silicon(II) sulfide (SiS) (Cmc21) was studied in HSE06+D3(BJ), where its volume per atom equals 21.3 Å3/atom.
Within PET-OMat-S (machine-learned potential), InNa2PS4 (I-42m) is found to have a volume per atom of 25.5 Å3/atom.
Within r²SCAN, TaMo2 (Cmcm) is found to have a volume per atom of 16.3 Å3/atom.
Within r²SCAN+D3(BJ), CdI6Pb2 (P-31m) ((0001) plane strained biaxially by -2.25%) is found to have a volume per atom of 40.0 Å3/atom.
Within PET-MAD-S 1.6 (machine-learned potential), Rb3LuBrCl5 (P1) is found to have a volume per atom of 35.3 Å3/atom.
Within PET-OMat-S (machine-learned potential), In2PdRh (P4/mmm) is found to have a volume per atom of 17.5 Å3/atom.
Within r²SCAN, MgZn2Te3 (P3m1) is found to have a volume per atom of 30.3 Å3/atom.
AlBNP (P3m1) (P = 10 GPa) was studied in r²SCAN, where its volume per atom equals 10.9 Å3/atom.